Calculated properties

[hybrid DFT (HSE06)] quartz (silicon dioxide) in P3₂21, oxygen-site fluorine paired with hydrogen at an interstitial site, net spin 0 μB at charge +2 and 1 μB at charge +1, in a metastable form at charge +1 (remark: one charge is never the lowest (negative U); the pair isn't bound at some charges): E(+/2+) - E_VBM = 4.84 eV, E_CBM - E(+/2+) = 2.99 eV
[TASK on r2SCAN geometries] MgZnO₂ (Pmc2₁) with 3.12% Mo on the Zn site, 6.6×10²⁰ Mo atoms/cm³, ordered alloy, periodic array of neutral dopants, at the undoped r2SCAN lattice, site symmetry 1, no spin-orbit coupling (remark: not checked against measurements; another form is close in energy, and other methods may prefer it; its carriers are neither clearly free nor bound): theoretical centroid of the second-lowest majority-spin Mo-d-derived gap state relative to E_VBM = 2.63 eV, theoretical bottom of the second-lowest majority-spin Mo d level in the gap (above the valence band edge) = 2.62 eV, theoretical top of the second-lowest majority-spin Mo d level in the gap (above the valence band edge) = 2.63 eV, filling of the second-lowest in-gap Mo d level (majority spin) = 100 %, share on Mo of the second-lowest majority-spin Mo d level in the gap = 79 %
[optB88-vdW//rev-vdW-DF2] reaction Ru(C6H6)(tmm)* → Ru(C6H6)* + tmm* on Ru(0001) precovered with 10.1 O per nm², 1.59 nm² cell, tmm: trimethylenemethane (remark: the same calculation in rev-vdW-DF2 missed its lab check on clean surfaces' barriers; the path may rise further; only an estimate, as no saddle converged): reaction barrier measured from the adsorbed reactant = 0.62 eV, E_TS − E(gas-phase reactant) = -0.59 eV
[r2SCAN on HSE06 geometries] alpha-Al2O3 in R-3c, C on O's site next to Zr on Al's site, charge 0, spin 1/2, about C1 symmetry, nucleus: O with 4 Al at 1.85 to 2.01 Å, 2.66 Å from the atom with the most spin: nuclear quadrupole coupling constant of ¹⁷O = 2.60 MHz, spin-up minus spin-down electron count in the atom's Voronoi cell = 0.036 electrons